Simulation summary

crystal & space group & case & method & remark & result \\
\hline
Sn$_4$Au$_2$Pd & R$\bar{3}$m & - & r²SCAN & - & field gradient Vzz (Au) -7.73 ×10²¹ V/m²; field gradient's asymmetry (Au) 0.02 \\
Sr2La6Cu3IrO16 & C2/m & - & r2SCAN+U & - & quadrupole coupling size (Ir) 403 MHz; highest NQR line (Ir) 205 MHz \\
Ir$_2$CoMo & Cmcm & - & r2SCAN+SOC & - & magnetic anisotropy constant 1.22 MJ/m³; magnetic anisotropy energy 0.41 meV per magnetic atom \\
Au$_2$AgBa & R$\bar{3}$m & 197Au Mössbauer spectrum & r²SCAN & - & quadrupole splitting (Au) 2.23 mm/s; field gradient Vzz (Au) 21.0 ×10²¹ V/m²; field gradient's asymmetry (Au) 0.00 \\
CaRhAuSi2 & I-4m2 & - & r²SCAN & - & field gradient Vzz (Au) 3.33 ×10²¹ V/m²; field gradient's asymmetry (Au) 0.00; quadrupole coupling size (Au) 44.1 MHz; highest NQR line (Au) 22.1 MHz; field gradient Vzz (Si) -1.44 ×10²¹ V/m²; field gradient's asymmetry (Si) 0.38 \\
IrNi$_2$ & Cmcm & - & r²SCAN & - & least unscreened plasma energy over polarisations 3.92 eV; lowest plasmon 22.94 eV \\
BaPtZn & Pnma & - & r²SCAN & - & field gradient Vzz (Pt) 15.7 ×10²¹ V/m²; field gradient's asymmetry (Pt) 0.29 \\
BaSr2O3 & P-3m1 & interstitial Sr, in the growth that favours it most & r2SCAN with HSE06 band edges & further charges may be stable & formation energy with Fermi level in mid gap 1.75 eV \\